{"compound": "Co2Pt2NiAl5", "space_group": "Amm2, orthorhombic", "system": "uniaxially strained by +2.4% along [010]", "method": "vdW-DF-cx", "electronic density of states near the Fermi level (within about 0.2 eV) [states/eV per atom]": 0.482, "spin polarization ratio near the Fermi energy [%]": 5.23}
{"compound": "Y2Cu3Al", "space_group": "R-3m, rhombohedral", "method": "PET-OMat-S (machine-learned potential)", "bulk modulus B0 [GPa]": 76}